With RPBE+D3, we obtain for an atomically thin sheet of Janus SnSSe (space group P3m1, #156) (1 layer) (remark: doubtful) an ionization potential (IP) of 5.89 eV.
With r²SCAN+D3(BJ)-ATM, we obtain for a (110) slab of diamond (C) (18.9 Å film, hydrogen-capped) an ionization potential (IP) of 2.95 eV.